Calculated properties

- K4Pa3PuTe8 [R-3m]: r2SCAN+rVV10 DOS at E_F with SOC 0.52 per eV per atom
- GaCrSbO6 [P42nm]: r2SCAN+U shifted to the HSE06 gap ordinary refractive index at 589 nm 2.44, refractive index n in the crystallographic c direction at λ = 589 nm 2.50
- Y2TiIr3Ge4 [P-4m2]: r2SCAN meta-GGA DOS at E_F with SOC 0.55 per eV per atom
- Fe2ScO2(BO3) [Pbam]: r2SCAN+U volume 10.5 A^3/atom
- Sr3(AsO4)2 [R-3m]: r2SCAN meta-GGA electron occupation of the 4s subshell per arsenic atom 0.5, occupied As 4s band center relative to the valence band maximum -7.47 eV, electron occupation of the 4p subshell per arsenic atom 1.2, occupied As 4p band center relative to the valence band maximum -4.05 eV, electron occupation of the 2p subshell per oxygen atom 5.1, occupied O 2p band center relative to the valence band maximum -1.74 eV
- Hf2FePtBi2 [I-42d]: r2SCAN shifted to the HSE06 gap + SOC ordinary refractive index at 589 nm 5.77, refractive index n in the crystallographic c direction at λ = 589 nm 5.26
- BaIr2BP [I4mm]: r2SCAN meta-GGA average Bader volume per Ba atom 25.5 Å³, average Bader volume per Ir atom 19.2 Å³, average Bader volume per B atom 11.6 Å³, average Bader volume per P atom 18.2 Å³
- C12H8O2S [P21]: r2SCAN+rVV10 B/G ratio 1.99, speed of longitudinal sound waves 3.47 km s⁻¹, transverse elastic wave velocity v_t 1.90 km s⁻¹, average speed of sound 2.12 km s⁻¹, Debye temperature θ_D 289 K, κ_min 0.85 W/mK
- KPuO3Cl [P21/m]: r2SCAN meta-GGA electron DOS effective mass 19 m_0, N_c at room temperature 2.1e+21 cm⁻³, energy separation to the next conduction band of the same spin 0.04 eV, hole effective mass m_h* 17 m_0, valence-band density-of-states effective mass 15 m_0, effective density of states for holes at room temperature 1.5e+21 cm⁻³
- Sr4Ca [C2/m]: r2SCAN meta-GGA (remark: metallic, and in good metals electrons carry most of the heat) B/G ratio 2.46, speed of longitudinal sound waves 2.82 km s⁻¹, transverse elastic wave velocity v_t 1.45 km s⁻¹, average speed of sound 1.62 km s⁻¹, Debye temperature θ_D 128 K, κ_min 0.22 W/mK
- CrMnNi4Sn2 [R-3m]: r2SCAN meta-GGA DOS at the Fermi level 0.56 per eV per atom
- YbSiO3 [Pm-3m]: HSE06 hybrid DFT calculated min. direct gap 1.55 eV, calculated band gap in the presence of spin-orbit coupling 0.91 eV, calculated lowest direct bandgap including spin-orbit interaction 0.91 eV
- Y2Pd3PtGa4 [P-4m2]: r2SCAN meta-GGA reflectivity at 450 nm 43 %, reflectivity at 550 nm 55 %, reflectivity at 633 nm 66 %, reflectivity at 650 nm 67 %
- Sc2FeIr9 [P4/mmm]: r2SCAN meta-GGA resistivity × MFP, worst axis 14.1 ×10⁻¹⁶ Ω m²
- ferroelectric LiNbO3 [R3c]: r2SCAN meta-GGA E_f -2.80 eV atom⁻¹; vs measured: formation enthalpy -1338 kJ/mol
- Er-124 (Ba2ErCu4O8): r2SCAN meta-GGA elastic stiffness constant C44 18.1 GPa, elastic stiffness constant C55 85.4 GPa, elastic stiffness constant C66 58.8 GPa
- HgAsP [R3m]: r2SCAN+rVV10 dE_g/dP -270 meV/GPa, calculated hydrostatic deformation potential of the gap (dE_g/dlnV) 6.63 eV, calculated dE_g^dir/d ln V 1.73 eV, B 24.6 GPa
- BaRu2Xe5F22 [Fmmm]: r2SCAN meta-GGA zz component of the Ba electric-field-gradient tensor in its principal axis system 4.20 ×10²¹ V/m², η_Q(Ba) 0.79, magnitude of the Ba quadrupole coupling constant 24.0 MHz, Ba NQR frequency ν_NQR (highest line) 13.2 MHz, zz component of the Ru electric-field-gradient tensor in its principal axis system 2.92 ×10²¹ V/m², η_Q(Ru) 0.02
- Y2SnTe4 [C2/m]: r2SCAN+rVV10 conduction-band effective mass 0.34 m_0
- CsNd2Ag3Te5 [Cmcm]: r2SCAN+rVV10 elastic stiffness constant C11 71.7 GPa, elastic stiffness constant C12 32.1 GPa, elastic stiffness constant C13 16.2 GPa, elastic stiffness constant C22 52.2 GPa, elastic stiffness constant C23 20.6 GPa, elastic stiffness constant C33 69.4 GPa
- La3Sb2S [Immm]: r2SCAN+rVV10 calculated band gap 0.00 eV
- Y5Sn3Se [P63/mcm]: r2SCAN meta-GGA J_s 0.013 T, spin polarization P at the Fermi energy 12 %
- PrBiO2Cl2 [P4mm]: r2SCAN meta-GGA shortest Bi–O distance 2.30 Å, shortest Pr–O distance 2.40 Å, shortest Pr–Cl distance 3.05 Å
- AgScCr2O8·2H2O [P-1]: r2SCAN meta-GGA elastic stiffness constant C11 112 GPa, elastic stiffness constant C12 27.9 GPa, elastic stiffness constant C13 47.7 GPa, elastic stiffness constant C22 62.5 GPa, elastic stiffness constant C23 43.8 GPa, elastic stiffness constant C33 110 GPa